Compound & Space group & System & Functional & Remark & Result \\
\hline
rhombohedral LaAlO3 & R-3c, #167 & interstitial Ge (Ge_i) diffusion, path: the lowest for long-range travel, charge 0 & HSE06 & depends on the cell's size; not checked against measurements & diffusion barrier 1.92 eV \\
diffusion of the pair of substitutional Cu and a vacancy on Al sites along the Σ3 (111)[1-10] symmetric tilt grain boundary in CsCl-type IrAl & - & - & RPBE & not checked against measurements & migration energy barrier in the [1-10] direction 1.02 eV; migration energy barrier in the [11-2] direction 1.02 eV; lowest activation energy for migration along the boundary minus that in the bulk -1.28 eV; migration barrier in the easiest direction minus the bulk's, plus the segregation energy 1.00 eV \\
in-plane diffusion of the O interstitial within the (011) twin boundary in MnP-type NiSi & - & - & PBEsol & not checked against measurements; some host atoms leave their sites in the lowest form & migration energy barrier in the [100] direction 1.09 eV; migration energy barrier in the [01-1] direction 1.09 eV; lowest activation energy for migration along the boundary minus that in the bulk 0.54 eV; migration barrier in the easiest direction minus the bulk's, plus the segregation energy 0.09 eV \\
RhAl & Pm-3m, #221 & vacancy-assisted W migration, on Al's site, paired with a vacancy of Al & PBEsol on r2SCAN geometries & not checked against measurements; activation energies built on it missed their lab check & 3D migration barrier 3.58 eV; energy of the highest solute–vacancy exchange transition state above the lowest-energy solute–vacancy pair 3.58 eV \\
MoC & P-6m2, #187 & vacancy-assisted Fe migration, on Mo's site, paired with a vacancy of Mo & optB86b-vdW on r2SCAN geometries & not checked against measurements; activation energies built on it missed their lab check & migration barrier within the (001) plane 3.11 eV; upper-bound activation energy for migration in three dimensions 3.45 eV; energy of the highest solute–vacancy exchange transition state above the lowest-energy solute–vacancy pair 2.56 eV \\
Nb & Im-3m & Mn migration by the interstitial mechanism & RPBE on r2SCAN geometries & not checked against measurements; a lower path may be missing; activation energies built on it missed their lab check & 3D migration barrier 0.13 eV \\
theta-Al2O3 & C2/m, #12 & interstitial Au (Au_i) diffusion, path: the lowest for long-range travel along one line, charge +1 & r2SCAN & not checked against measurements & diffusion barrier 0.41 eV \\
TiSi & Pnma, #62 & interstitial Ni (Ni_i) diffusion, axes b < c < a & RPBE on r2SCAN geometries & not checked against measurements & diffusion barrier along [010] 1.95 eV; 3D migration barrier 2.12 eV; highest saddle-point energy along the Ni diffusion path relative to bulk Ni 3.32 eV \\
Re & P63/mmc & V migration by the vacancy mechanism, on Re's site, paired with a vacancy of Re & r2SCAN & not checked against measurements & 3D migration barrier 1.46 eV; energy of the highest solute–vacancy exchange transition state above the lowest-energy solute–vacancy pair 0.56 eV; solute–vacancy binding enthalpy at 0 K (positive when the pair is bound) 0.14 eV \\
TaN & P-62m & Cu migration by the interstitial mechanism & HSE06 on r2SCAN geometries & not checked against measurements; a hybrid on so coarse a k-mesh is unreliable in a metal & diffusion barrier along [001] 2.12 eV \\
Mo2C & Pbcn, #60 & vacancy-assisted K migration, on Mo's site, paired with a vacancy of Mo, axes a < c < b & r2SCAN & not checked against measurements; activation energies built on it missed their lab check & diffusion barrier along [20-1] 4.60 eV; upper-bound activation energy for migration in three dimensions 4.68 eV; energy of the highest solute–vacancy exchange transition state above the lowest-energy solute–vacancy pair 3.71 eV \\
IrO2 & P42/mnm, #136 & vacancy-assisted K migration, on Ir's site, paired with a vacancy of Ir & RPBE on r2SCAN geometries & not checked against measurements; a structure wasn't relaxed in its final electronic state; an upper bound; activation energies built on it missed their lab check & 3D migration barrier 4.07 eV; energy of the highest solute–vacancy exchange transition state above the lowest-energy solute–vacancy pair 1.75 eV \\
α-CaF2 & - & diffusion of the Ga_Ca-Va_Ca complex, path: the lowest for long-range travel, charge -1 & HSE06 & not checked against measurements & diffusion barrier 1.64 eV \\
Nb4N3 & I4/mmm & Au migration by the vacancy mechanism, on Nb's site, paired with a vacancy of Nb & PBEsol on r2SCAN geometries & not checked against measurements; a lower resting form in this method isn't counted; activation energies built on it missed their lab check & migration barrier within the (001) plane 3.75 eV; upper-bound activation energy for migration in three dimensions 4.78 eV; energy of the highest solute–vacancy exchange transition state above the lowest-energy solute–vacancy pair 1.93 eV \\
diffusion of the O vacancy along the (011) twin boundary in monoclinic HfO2 & - & charge +2 & HSE06 & the same calculation in r2SCAN missed its lab check; no finite-size charge correction; the two grains differ in potential & migration energy barrier in the [100] direction 1.87 eV; migration energy in the plane, orthogonal to [100] 1.91 eV; lowest activation energy for migration along the boundary minus that in the bulk 1.03 eV \\
diffusion of the pair of substitutional S and a vacancy on Ni sites along the Σ7 (321)[-111] symmetric tilt grain boundary in CsCl-type NiAl & - & - & RPBE & not checked against measurements & migration energy barrier in the [-111] direction 1.79 eV; migration energy barrier in the [1-45] direction 1.94 eV; lowest activation energy for migration along the boundary minus that in the bulk -0.69 eV; migration barrier in the easiest direction minus the bulk's, plus the segregation energy -2.08 eV \\
hafnon (HfSiO4) & - & interstitial Ni (Ni_i) diffusion, path: the lowest for long-range travel along one line, charge 0 & r2SCAN & not checked against measurements & diffusion barrier 0.17 eV; migration volume ΔV_m = ∂E_m/∂P 0.2 Å3; ∂E_m/∂ε_biax in the (001) plane, tensile strain positive -27 meV/%; min. dE_m/dε over orientations (uniaxial stress ∥ [100], tensile ε > 0) -17 meV/%; upper limit over orientations of the slope of hopping barrier versus tensile strain, uniaxial loading along [100] -9 meV/% \\
WSi2 & I4/mmm & Ga migration by the vacancy mechanism, on Si's site, paired with a vacancy of Si & r2SCAN & not checked against measurements; activation energies built on it missed their lab check & migration barrier within the (001) plane 0.70 eV; upper-bound activation energy for migration in three dimensions 1.44 eV; energy of the highest solute–vacancy exchange transition state above the lowest-energy solute–vacancy pair 0.44 eV \\
HfC & Fm-3m, #225 & vacancy-assisted La migration, on Hf's site, paired with a vacancy of Hf & optB86b-vdW on r2SCAN geometries & not checked against measurements; an upper bound; a lower path may be missing; activation energies built on it missed their lab check & 3D migration barrier 4.77 eV; energy of the highest solute–vacancy exchange transition state above the lowest-energy solute–vacancy pair 4.67 eV \\
diffusion of the interstitial C along the Σ3 (112)[1-10] symmetric tilt grain boundary in fluorite CoSi2 & - & - & PBEsol & not checked against measurements; some host atoms leave their sites in the lowest form & migration energy barrier in the [1-10] direction 1.08 eV; migration energy barrier in the [11-1] direction 1.70 eV \\
diffusion of the interstitial O along the coincidence interface of B20 CoSi(001) with Ti-terminated TiN(111) & - & matched at 6:15 surface cells, rotated by 0°, TiN strained by 1.5% and -2.4% & RPBE & the same calculation in r2SCAN missed its lab check; an idealized interface; not relaxed in its magnetic state; the interface was relaxed in a higher electronic state & migration energy barrier in the [100] direction 1.56 eV; migration energy barrier in the [010] direction 1.85 eV; lowest activation energy for migration along the boundary minus that in the bulk 0.63 eV; migration barrier in the easiest direction minus the bulk's, plus the segregation energy -3.13 eV \\
NiSi2 & Fm-3m & Sc migration by the vacancy mechanism, starting from Sc on Ni's site and a vacancy of Ni, whose lowest pair has Sc moved to Si's site & optB86b-vdW on r2SCAN geometries & not checked against measurements; an upper bound; activation energies built on it missed their lab check & 3D migration barrier 2.98 eV; energy of the highest solute–vacancy exchange transition state above the lowest-energy solute–vacancy pair 1.46 eV \\
cubic BAs & F-43m, #216 & interstitial P (P_i) diffusion, path: the lowest for long-range travel, charge +1 & r2SCAN & not checked against measurements & diffusion barrier 1.44 eV \\
Ag & Fm-3m & Na migration by the vacancy mechanism, on Ag's site, paired with a vacancy of Ag & r2SCAN & not checked against measurements & 3D migration barrier 0.58 eV; energy of the highest solute–vacancy exchange transition state above the lowest-energy solute–vacancy pair 0.20 eV; solute–vacancy binding enthalpy at 0 K (positive when the pair is bound) 0.09 eV \\